DFT results

Within r2SCAN+rVV10, a sheet of SnPtS4 (P2/m) (1 layer) is found to have an electron affinity of 4.96 eV.
Within HSE06@PBE, an ultrathin sheet of Mo3S4Se2 (remark: doubtful) is found to have an electron affinity of 3.64 eV.
the (001) wolframite-type scandium niobate surface (7.6 Å film) was studied in PBEsol, where its electron affinity equals 3.75 eV.
Within PBE, the (001) α-cristobalite silica surface (8.5 Å film) is found to have an electron affinity of 4.02 eV. In the lab, SiO2 (phase not stated) shows an electron affinity of 0.9 eV.
Within PBE0@PBE, the (010) Ba2LaSbO6 surface (C2/m) (9.1 Å film) is found to have an electron affinity of 2.37 eV.
the (10-10) 4H-silicon carbide surface (5.3 Å film, hydrogen-capped) was studied in PBEsol, where its electron affinity equals 2.05 eV.
Within PBE, the (010) In6P5As surface (Cm) (12.5 Å film) is found to have an electron affinity of 4.20 eV.
Within HSE06@PBE, the (11-20) Cd2SSe surface (P3m1) (6.4 Å film) is found to have an electron affinity of 3.93 eV.
An ultrathin sheet of Hf2ZrSe6 (R-3) (2 layers) was studied in LDA, where its electron affinity equals 5.39 eV.
The (001) surface plane of AlAs (aluminum arsenide) (Pa-3) (7.0 Å film) was studied in HSE06@PBE, where its electron affinity equals 3.62 eV. In the lab, AlAs (F-43m) shows an electron affinity of 3.5 eV (300 K).
An ultrathin sheet of 3R-tungsten disulfide (3 layers) was studied in PBE+D3(BJ) (remark: doubtful), where its electron affinity equals 3.85 eV.
Within HSE06@PBE, a sheet of 2H-WTe2 (P63/mmc) (4 layers) (remark: doubtful: the step to a band edge, which was taken from another method's bands, may not hold here) is found to have an electron affinity of 3.39 eV.
Within PBEsol, an ultrathin sheet of ScSbSTe2 (R3m) (1 layer) (remark: doubtful) is found to have an electron affinity of 3.44 eV.
Within HSE06@PBE, the (0001) beta-silicon nitride surface (P6_3/m) (5.8 Å film) is found to have an electron affinity of 3.35 eV. In experiments on Si3N4 (amorphous), the electron affinity is 2.1 eV.
Within r2SCAN, the (100) surface of GaAl4Sb5 (Imm2) (8.7 Å film) is found to have an electron affinity of 4.05 eV.
Within PBEsol, the (110) Y2ScInN4 surface (P4mm) (4.7 Å film) is found to have an electron affinity of 2.53 eV.
the (111) cuprite cuprous oxide surface (10.0 Å film) was studied in PBE, where its electron affinity equals 4.30 eV. Measurements on Cu2O (cuprite, Pn-3m) find an electron affinity of 3.3 eV (approximate).
A thin (11-20)-oriented layer of InGaN2 (about 8 Å thick (on the ordered crystal's own axes)) was studied in LDA, where its electron affinity equals 4.90 eV.
Within LDA, the (100) surface plane of CaMnO3 (calcium manganite) (Pnma) (10.7 Å film) (remark: not the ground state) is found to have an electron affinity of 5.59 eV.
Within PBE, an ultrathin sheet of YBiTe3 (R3m) (1 layer) (remark: doubtful) is found to have an electron affinity of 4.76 eV.
An ultrathin sheet of Sb2Se3 (antimony selenide) (Pnma) (2 layers) was studied in LDA, where its electron affinity equals 4.39 eV. In the lab, Sb2Se3 (Pnma) shows an electron affinity of 4.15 eV.
The (001) surface of α-cristobalite GeO2 (P41212) (7.3 Å film) was studied in PBE, where its electron affinity equals 5.96 eV.
Within HSE06@PBE, the (010) M-type lutetium tantalate surface (C2/c) (10.9 Å film) is found to have an electron affinity of 2.89 eV.
Within HSE06@PBE, the (110) zinc-blende aluminum phosphide surface (3.9 Å film) is found to have an electron affinity of 3.49 eV.